compound; symmetry; case; functional; remark; Seebeck coefficient at 300 K (doping 1e+18 per cm³) [μV/K]; Seebeck coefficient at 300 K (doping 1e+19 per cm³) [μV/K]; Seebeck coefficient at 300 K (doping 1e+20 per cm³) [μV/K]; Seebeck coefficient at 300 K (doping 1e+21 per cm³) [μV/K]
LaPdSb; #194; n-type carriers; r2SCAN+SOC; The undoped crystal's own electrons and holes change the coefficient by 10 μV/K or more up to 10²¹ per cm³ at 300 K, up to 10²¹ at 600 K and up to 10²¹ at 900 K, and the second set's often at heavier doping and lower temperature too. Those values, of which some even have their sign reversed, hang on the overlap, and on giving electrons and holes the same relaxation time. HSE06 gives these bands no gap; -16; -17; -31; -84